Simulation summary

Within GGA-PBEsol, Sn4S5Se3 (Cm) (-4.5% biaxial strain in the (100) plane) is found to have an energy relative to the unstrained structure of 25.24 meV atom⁻¹ and a direction-averaged in-plane stress σ$_{ip}$ (positive for tension) of -3.993 GPa. Within rVV10, MoSe$_{2}$Te$_{2}$W (P3m1) ((0001) biaxial strain, ε = +1.5%) is found to have a perpendicular strain ε$_{⊥}$ along the (0001) normal of -0.781 %. Within r²SCAN, C$_{2}$GeSi (C2/m) is found to have a mean atomic volume of 12.0 Å³ per atom. Experimentally, unstrained PbZrO3 (Pbam) has a density of 8.3 g/cm³. Within GGA-PBEsol, PbZrO3 (P4mm) (+1% biaxial strain in the (001) plane) is found to have a cell length a of 4.159 angstrom, a unit-cell parameter c of 4.213 angstrom, a mass per unit volume of 7.895 g/cc, a mean nearest-neighbor separation of 2.143 angstrom, a smallest first-neighbour distance of zirconium of 1.979 angstrom and a longest Zr–neighbour distance in the first coordination sphere of 2.234 angstrom. germanium (Ia-3) was studied in r²SCAN (remark: doubtful: it includes the strain energy of another functional's geometry), where its total-energy difference E − E_P63/mmc equals 157.6 meV atom⁻¹. Within GGA-PBEsol, MoS$_{8}$SnTi$_{2}$ (C2/m) (applied [010]–[100] shear of +5.4%) is found to have a mean nearest-neighbor separation of 2.409 angstrom, a smallest first-neighbour distance of sulfur of 2.388 angstrom and a longest S–neighbour distance in the first coordination sphere of 2.616 angstrom. MoNbO$_{8}$V (Cm) was studied in GGA-PBEsol, where its reciprocal of the direction-averaged inverse hole effective mass equals 2.117 m_e. Within WC, In$_{2}$LiRu (Fm-3m) ((110) biaxial strain, ε = +1.5%) is found to have a DOS within ~0.2 eV of E$_{F}$ of 0.502 states/eV per atom and a ⟨v$_{F}$⟩ of 6.351 10⁵ m/s. Within HSE, an isolated sheet of H$_{2}$O$_{2}$Zn is found to have a calculated minimum direct energy gap of 3.865 eV. Within rev-vdW-DF2, BaF$_{4}$Ge (P4/nmm) is found to have a formation energy per atom of -3.10 eV/atom. Within r²SCAN, AlGaP$_{2}$ (P3m1) (uniaxial strain ∥ [0001]: +0.5%) is found to have a mean atomic volume of 20.5 Å³ per atom. In experiments on LaP (Fm-3m), the bulk modulus is 67 GPa. Within PW91, rocksalt lanthanum phosphide (Fm-3m) is found to have a bulk modulus of 72 GPa. Ba$_{2}$O$_{6}$TiZr (P4/mmm) was studied in PET-OMat-S (machine-learned potential), where its mean atomic volume equals 14.1 Å³ per atom. Ga$_{2}$In$_{2}$Sr (Imm2) was studied in DFT-LDA, where its DOS within ~0.2 eV of E$_{F}$ equals 0.313 states/eV per atom. Hf$_{3}$N$_{4}$Zr (Pm-3m) was studied in GGA-PBEsol, where its cell length a equals 4.516 angstrom, its mass per unit volume equals 12.31 g/cc and its mean nearest-neighbor separation equals 2.258 angstrom. Within GGA-PBE, HfS$_{8}$TaW$_{2}$ (P-6m2) is found to have a DOS within ~0.4 eV of E$_{F}$ of 0.267 states/eV per atom.